First-principles data

Within SevenNet-0+D3(BJ) (machine-learned potential), a neutral vacant indium site in wurtzite indium monoarsenide in P6$_{3}$mc (36-atom supercell, As-rich conditions) is found to have a formation energy E$_{f}$ of 1.31 eV.
A neutral vacant tantalum site in TaMoS$_{3}$Te in P3m1 (24-atom host supercell, chemical potentials taken from the elemental phases) was studied in LDA (remark: doubtful: it includes the strain energy of another functional's geometry), where its formation energy E$_{f}$ equals 5.81 eV.
Within LDA, the neutral hydrogen interstitial in MgCdZnO$_{3}$ in Imm2 (30-atom host supercell, chemical potentials taken from the elemental phases) (remark: doubtful: it includes the strain energy of another functional's geometry) is found to have a formation energy E$_{f}$ of 0.03 eV.
Within LDA, a neutral lead-on-tellurium antisite in PbCdTe$_{2}$ in R-3m (28-atom host supercell, chemical potentials taken from the elemental phases) (remark: doubtful: it includes the strain energy of another functional's geometry) is found to have a formation energy E$_{f}$ of 1.37 eV.